Computed values

Task: estimate the BLYP result for a neutral Ti antisite on the Ir site in TiIrP (space group Pnma) (24-atom cell, from the pure elements) (remark: doubtful: it includes the strain energy of another functional's geometry).
Answer: defect formation energy 0.37 eV